Computed values

B3LYP-D4/C-PCM predicts that transition state 3 in the aqueous-phase Sn–O scission of the SnO₂ model cluster Sn(OH)₃-OSn(OH)₃ by HF (6 further explicit waters, etchant at 1 mol/L, a path on which the metal first binds the new group; at this point: Sn-O breaks) (remark: the vibrations don't confirm a saddle) has a Sn–O(leaving group) distance of 3.367 Å and a modulus of the imaginary frequency ω_i of 27 cm-1.

B3LYP-D4/C-PCM predicts that the third TS in the Sn-O bond-breaking reaction between HF₂⁻(aq) and the SnO₂ model cluster Sn(OH)₂F-OSn(OH)₃ (3 further explicit waters, etchant at 1 mol/L, a path on which the metal first binds the new group; at this point: Sn-O forms and Sn-O breaks) has a Sn–O(leaving group) distance of 2.525 Å, a modulus of the imaginary frequency ω_i of 65 cm-1, an internuclear distance of the nascent Sn–O bond of 2.513 Å and an angle between the incoming and leaving groups at the reaction center of 61 °.